{"formula": "Ti2Nb3B2", "sg": "#59", "case": "spin-orbit: if heavy", "xc": "DFT-r2SCAN", "logarithmic average phonon frequency ω_log in r2SCAN, including any spin-orbit correction [meV]": 17.0, "London magnetic penetration depth of the defect-free crystal [nm]": 55, "coherence length ξ of the defect-free superconductor from r2SCAN, with any correction for spin-orbit interaction [nm]": 37, "relative width of the superconducting gap distribution on the Fermi surface in r2SCAN, with any spin-orbit coupling correction [%]": 64, "λ × mean-squared phonon energy from r2SCAN (SOC correction included, if any) [meV²]": 444}
{"formula": "Mo3Tc2Si3", "sg": "#87", "case": "spin-orbit: if heavy", "xc": "DFT-r2SCAN", "logarithmic average phonon frequency ω_log in r2SCAN, including any spin-orbit correction [meV]": 17.1, "clean-limit λ_L (r2SCAN, SOC-corrected where applicable) [nm]": 103, "coherence length ξ of the defect-free superconductor from r2SCAN, with any correction for spin-orbit interaction [nm]": 8, "relative width of the superconducting gap distribution on the Fermi surface in r2SCAN, with any spin-orbit coupling correction [%]": 36, "λ × mean-squared phonon energy from r2SCAN (SOC correction included, if any) [meV²]": 497}
{"formula": "TiNb4BeZn2", "sg": "#140", "case": "spin-orbit: if heavy", "xc": "DFT-r2SCAN", "logarithmic average phonon frequency ω_log in r2SCAN, including any spin-orbit correction [meV]": 16.3, "clean-limit λ_L (r2SCAN, SOC-corrected where applicable) [nm]": 88, "coherence length ξ of the defect-free superconductor from r2SCAN, with any correction for spin-orbit interaction [nm]": 47, "relative width of the superconducting gap distribution on the Fermi surface in r2SCAN, with any spin-orbit coupling correction [%]": 43, "λ × mean-squared phonon energy from r2SCAN (SOC correction included, if any) [meV²]": 282}
{"formula": "Li3Nb7Pd2", "sg": "#123", "case": "spin-orbit: if heavy", "xc": "DFT-r2SCAN", "logarithmic average phonon frequency ω_log in r2SCAN, including any spin-orbit correction [meV]": 14.1, "clean-limit λ_L (r2SCAN, SOC-corrected where applicable) [nm]": 58, "coherence length ξ of the defect-free superconductor from r2SCAN, with any correction for spin-orbit interaction [nm]": 48, "relative width of the superconducting gap distribution on the Fermi surface in r2SCAN, with any spin-orbit coupling correction [%]": 59, "λ × mean-squared phonon energy from r2SCAN (SOC correction included, if any) [meV²]": 270, "thermodynamic critical field μ₀H_c(T = 0 K) [mT]": 90}
{"formula": "CoNi4Zn2Si8", "sg": "#139", "case": "spin-orbit: if heavy", "xc": "DFT-r2SCAN", "logarithmic average phonon frequency ω_log in r2SCAN, including any spin-orbit correction [meV]": 18.9, "clean-limit λ_L (r2SCAN, SOC-corrected where applicable) [nm]": 44, "coherence length ξ of the defect-free superconductor from r2SCAN, with any correction for spin-orbit interaction [nm]": 2059, "λ × mean-squared phonon energy from r2SCAN (SOC correction included, if any) [meV²]": 272}
{"formula": "ScSe", "sg": "#194", "case": "spin-orbit: if heavy", "xc": "DFT-r2SCAN", "logarithmic average phonon frequency ω_log in r2SCAN, including any spin-orbit correction [meV]": 18.5, "λ × mean-squared phonon energy from r2SCAN (SOC correction included, if any) [meV²]": 149}
{"formula": "V3SiC", "sg": "Cmcm", "case": "spin-orbit: if heavy", "xc": "DFT-r2SCAN", "logarithmic average phonon frequency ω_log in r2SCAN, including any spin-orbit correction [meV]": 29.0, "clean-limit λ_L (r2SCAN, SOC-corrected where applicable) [nm]": 75, "coherence length ξ of the defect-free superconductor from r2SCAN, with any correction for spin-orbit interaction [nm]": 323, "λ × mean-squared phonon energy from r2SCAN (SOC correction included, if any) [meV²]": 578}
{"formula": "LiCu2", "sg": "Fd-3m", "case": "spin-orbit: if heavy", "xc": "DFT-r2SCAN", "logarithmic average phonon frequency ω_log in r2SCAN, including any spin-orbit correction [meV]": 15.1, "λ × mean-squared phonon energy from r2SCAN (SOC correction included, if any) [meV²]": 110}
{"formula": "YMg2Si2", "sg": "#123", "case": "spin-orbit: if heavy", "xc": "DFT-r2SCAN", "logarithmic average phonon frequency ω_log in r2SCAN, including any spin-orbit correction [meV]": 19.8, "λ × mean-squared phonon energy from r2SCAN (SOC correction included, if any) [meV²]": 192}
{"formula": "MgAgB", "sg": "P-3m1", "case": "spin-orbit: if heavy", "xc": "DFT-r2SCAN", "logarithmic average phonon frequency ω_log in r2SCAN, including any spin-orbit correction [meV]": 35.5, "clean-limit λ_L (r2SCAN, SOC-corrected where applicable) [nm]": 40, "coherence length ξ of the defect-free superconductor from r2SCAN, with any correction for spin-orbit interaction [nm]": 3483, "relative width of the superconducting gap distribution on the Fermi surface in r2SCAN, with any spin-orbit coupling correction [%]": 406, "λ × mean-squared phonon energy from r2SCAN (SOC correction included, if any) [meV²]": 1294}
{"formula": "CaPdSi3", "sg": "#107", "case": "spin-orbit: if heavy", "xc": "DFT-r2SCAN", "logarithmic average phonon frequency ω_log in r2SCAN, including any spin-orbit correction [meV]": 18.7, "clean-limit λ_L (r2SCAN, SOC-corrected where applicable) [nm]": 49, "coherence length ξ of the defect-free superconductor from r2SCAN, with any correction for spin-orbit interaction [nm]": 204, "relative width of the superconducting gap distribution on the Fermi surface in r2SCAN, with any spin-orbit coupling correction [%]": 42, "λ × mean-squared phonon energy from r2SCAN (SOC correction included, if any) [meV²]": 372}
{"formula": "AlB2-type NbB2", "sg": "#191", "case": "spin-orbit: if heavy", "xc": "DFT-r2SCAN", "logarithmic average phonon frequency ω_log in r2SCAN, including any spin-orbit correction [meV]": 30.1, "clean-limit λ_L (r2SCAN, SOC-corrected where applicable) [nm]": 31, "coherence length ξ of the defect-free superconductor from r2SCAN, with any correction for spin-orbit interaction [nm]": 53, "relative width of the superconducting gap distribution on the Fermi surface in r2SCAN, with any spin-orbit coupling correction [%]": 50, "λ × mean-squared phonon energy from r2SCAN (SOC correction included, if any) [meV²]": 1533}
{"formula": "Ca2ZnC6", "sg": "#164", "case": "spin-orbit: if heavy", "xc": "DFT-r2SCAN", "logarithmic average phonon frequency ω_log in r2SCAN, including any spin-orbit correction [meV]": 16.9, "clean-limit λ_L (r2SCAN, SOC-corrected where applicable) [nm]": 57, "coherence length ξ of the defect-free superconductor from r2SCAN, with any correction for spin-orbit interaction [nm]": 4066, "λ × mean-squared phonon energy from r2SCAN (SOC correction included, if any) [meV²]": 1404}
{"formula": "Ti2MoCu", "sg": "#123", "case": "spin-orbit: if heavy", "xc": "DFT-r2SCAN", "logarithmic average phonon frequency ω_log in r2SCAN, including any spin-orbit correction [meV]": 16.8, "clean-limit λ_L (r2SCAN, SOC-corrected where applicable) [nm]": 53, "coherence length ξ of the defect-free superconductor from r2SCAN, with any correction for spin-orbit interaction [nm]": 86, "relative width of the superconducting gap distribution on the Fermi surface in r2SCAN, with any spin-orbit coupling correction [%]": 75, "λ × mean-squared phonon energy from r2SCAN (SOC correction included, if any) [meV²]": 277}
{"formula": "TiTc2Si", "sg": "#225", "case": "spin-orbit: if heavy", "xc": "DFT-r2SCAN", "logarithmic average phonon frequency ω_log in r2SCAN, including any spin-orbit correction [meV]": 19.8, "clean-limit λ_L (r2SCAN, SOC-corrected where applicable) [nm]": 46, "coherence length ξ of the defect-free superconductor from r2SCAN, with any correction for spin-orbit interaction [nm]": 61, "relative width of the superconducting gap distribution on the Fermi surface in r2SCAN, with any spin-orbit coupling correction [%]": 31, "λ × mean-squared phonon energy from r2SCAN (SOC correction included, if any) [meV²]": 347}
{"formula": "PSe2", "sg": "#164", "case": "spin-orbit: if heavy", "xc": "DFT-r2SCAN", "logarithmic average phonon frequency ω_log in r2SCAN, including any spin-orbit correction [meV]": 12.7, "clean-limit λ_L (r2SCAN, SOC-corrected where applicable) [nm]": 58, "coherence length ξ of the defect-free superconductor from r2SCAN, with any correction for spin-orbit interaction [nm]": 209, "relative width of the superconducting gap distribution on the Fermi surface in r2SCAN, with any spin-orbit coupling correction [%]": 69, "λ × mean-squared phonon energy from r2SCAN (SOC correction included, if any) [meV²]": 179}
{"formula": "YCBr", "sg": "#12", "case": "spin-orbit: if heavy", "xc": "DFT-r2SCAN", "logarithmic average phonon frequency ω_log in r2SCAN, including any spin-orbit correction [meV]": 21.4, "clean-limit λ_L (r2SCAN, SOC-corrected where applicable) [nm]": 71, "coherence length ξ of the defect-free superconductor from r2SCAN, with any correction for spin-orbit interaction [nm]": 88, "relative width of the superconducting gap distribution on the Fermi surface in r2SCAN, with any spin-orbit coupling correction [%]": 25, "λ × mean-squared phonon energy from r2SCAN (SOC correction included, if any) [meV²]": 1230}
{"formula": "NbTcSi", "sg": "#189", "case": "spin-orbit: if heavy", "xc": "DFT-r2SCAN", "logarithmic average phonon frequency ω_log in r2SCAN, including any spin-orbit correction [meV]": 20.6, "clean-limit λ_L (r2SCAN, SOC-corrected where applicable) [nm]": 98, "coherence length ξ of the defect-free superconductor from r2SCAN, with any correction for spin-orbit interaction [nm]": 11, "relative width of the superconducting gap distribution on the Fermi surface in r2SCAN, with any spin-orbit coupling correction [%]": 46, "λ × mean-squared phonon energy from r2SCAN (SOC correction included, if any) [meV²]": 516}
{"formula": "Mo4TcSiB2", "sg": "#140", "case": "spin-orbit: if heavy", "xc": "DFT-r2SCAN", "logarithmic average phonon frequency ω_log in r2SCAN, including any spin-orbit correction [meV]": 19.8, "clean-limit λ_L (r2SCAN, SOC-corrected where applicable) [nm]": 63, "coherence length ξ of the defect-free superconductor from r2SCAN, with any correction for spin-orbit interaction [nm]": 15, "relative width of the superconducting gap distribution on the Fermi surface in r2SCAN, with any spin-orbit coupling correction [%]": 21, "λ × mean-squared phonon energy from r2SCAN (SOC correction included, if any) [meV²]": 685}
{"formula": "Zr7N", "sg": "R-3", "case": "spin-orbit: if heavy", "xc": "DFT-r2SCAN", "logarithmic average phonon frequency ω_log in r2SCAN, including any spin-orbit correction [meV]": 14.3, "clean-limit λ_L (r2SCAN, SOC-corrected where applicable) [nm]": 90, "coherence length ξ of the defect-free superconductor from r2SCAN, with any correction for spin-orbit interaction [nm]": 27, "relative width of the superconducting gap distribution on the Fermi surface in r2SCAN, with any spin-orbit coupling correction [%]": 29, "λ × mean-squared phonon energy from r2SCAN (SOC correction included, if any) [meV²]": 260}
{"formula": "La6MgIn", "sg": "#225", "case": "spin-orbit: if heavy", "xc": "DFT-r2SCAN", "logarithmic average phonon frequency ω_log in r2SCAN, including any spin-orbit correction [meV]": 5.2, "clean-limit λ_L (r2SCAN, SOC-corrected where applicable) [nm]": 95, "coherence length ξ of the defect-free superconductor from r2SCAN, with any correction for spin-orbit interaction [nm]": 16, "relative width of the superconducting gap distribution on the Fermi surface in r2SCAN, with any spin-orbit coupling correction [%]": 20, "λ × mean-squared phonon energy from r2SCAN (SOC correction included, if any) [meV²]": 74}
{"formula": "CaZnAlGe2", "sg": "#156", "case": "spin-orbit: if heavy", "xc": "DFT-r2SCAN", "logarithmic average phonon frequency ω_log in r2SCAN, including any spin-orbit correction [meV]": 12.8, "London magnetic penetration depth of the defect-free crystal [nm]": 62, "coherence length ξ of the defect-free superconductor from r2SCAN, with any correction for spin-orbit interaction [nm]": 2689, "λ × mean-squared phonon energy from r2SCAN (SOC correction included, if any) [meV²]": 123}
{"formula": "MnP-type RhGe", "case": "spin-orbit: if heavy", "xc": "DFT-r2SCAN", "logarithmic average phonon frequency ω_log in r2SCAN, including any spin-orbit correction [meV]": 11.1, "clean-limit λ_L (r2SCAN, SOC-corrected where applicable) [nm]": 60, "coherence length ξ of the defect-free superconductor from r2SCAN, with any correction for spin-orbit interaction [nm]": 190, "relative width of the superconducting gap distribution on the Fermi surface in r2SCAN, with any spin-orbit coupling correction [%]": 69, "λ × mean-squared phonon energy from r2SCAN (SOC correction included, if any) [meV²]": 150, "J_d (clean limit) [MA/cm²]": 15}
{"formula": "Y7In2CN4", "sg": "#164", "case": "spin-orbit: if heavy", "xc": "DFT-r2SCAN", "logarithmic average phonon frequency ω_log in r2SCAN, including any spin-orbit correction [meV]": 9.4, "clean-limit λ_L (r2SCAN, SOC-corrected where applicable) [nm]": 68, "coherence length ξ of the defect-free superconductor from r2SCAN, with any correction for spin-orbit interaction [nm]": 6513, "relative width of the superconducting gap distribution on the Fermi surface in r2SCAN, with any spin-orbit coupling correction [%]": 276, "λ × mean-squared phonon energy from r2SCAN (SOC correction included, if any) [meV²]": 142}